1. Ce5AgSn3 (P63/mcm), 119Sn Mössbauer spectrum: r2SCAN tin quadrupole splitting Δ 0.29 mm/s, electric field gradient Vzz at Sn -3.47 ×10²¹ V/m², EFG asymmetry parameter η at the Sn site 0.19
2. Mn₄Au₂CN (P-3m1), Mössbauer signal from 197Au nuclei: r2SCAN gold quadrupole splitting Δ -0.96 mm/s, electric field gradient Vzz at Au -8.25 ×10²¹ V/m², EFG asymmetry parameter η at the Au site 0.79